Computed values

Q: What does optB88-vdW//r2SCAN+rVV10 give for the reaction Ru(C6H6)(chd) → C12H13Ru* + H* (by C-H scission; Ru(C6H6)(chd) = (benzene)(1,3-cyclohexadiene)ruthenium) on W (110), bare (cell footprint 1.13 nm²) (remark: r2SCAN+rVV10 missed its lab check on barriers)?
A: The transition-state energy relative to the separated reactants is -2.96 eV.

Task: estimate the rev-vdW-DF2//r2SCAN+rVV10 result for the reaction Mo(CO)6 → Mo(CO)5* + CO at a full inhibitor layer of butyltrihydroxysilane (bound by Si(nBu)(OH)3 + H* → SiC4H11O2* + H2O; 2.8 per nm²) on amorphous SiO<sub>2</sub> with 4.1 OH/nm² (cell footprint 1.45 nm²) (remark: not checked against measurements; from a constrained structure, not a true saddle; one patch of a glass that a learned potential made; the slab has a lower form).
Answer: transition-state energy relative to the separated reactants 1.43 eV, E<sub>a</sub> from the adsorbed state 2.01 eV and change in transition-state energy due to the inhibitor (inhibited − uninhibited, most favorable site on each) 0.91 eV